{"compound": "hydroxylated monoclinic ZrO2 (-111) facet with 4.5 μ-OH groups per nm²", "system": "surface Zr atom (bonded to 6 O, and to Cl of the adsorbate; 1.6 Å below the adsorbate-free surface's top heavy atom) beside reacted SOCl2 (split into OS (on O and Zr), HCl (with H from the slab, on Zr) and Cl (on Zr)), adsorption density 0.75 nm⁻²", "method": "HSE06 ΔSCF on r2SCAN+rVV10 geometries", "remark": "its lab check passed, but had no case like this; other products may be lower; less sure for a transition metal in a compound", "XPS chemical shift of Zr 3d5/2 from the substrate component [eV]": -0.25}